DFT results

* MgO, Ni replacing Mg (Ni_Mg), charge 0, spin 1, about Oh symmetry, nucleus: Mg with 6 O at 2.10 Å, 4.21 Å from the atom with the most spin, mean of 6 alike: r2SCAN on HSE06 geometries ²⁵Mg quadrupolar coupling constant CQ 0.51 MHz, integrated spin magnetization in the atom's Voronoi volume 0.004 electrons